{"compound": "Cr3AgSe8", "space_group": "C2/m", "method": "DFT-PBEsol", "average distance from the Se site to the atoms in its nearest-neighbour shell [angstrom]": 2.219}
{"compound": "C4H10N2Se4", "space_group": "P21/c", "method": "r2SCAN+D3(BJ)", "average distance from the Se site to the atoms in its nearest-neighbour shell [angstrom]": 1.868}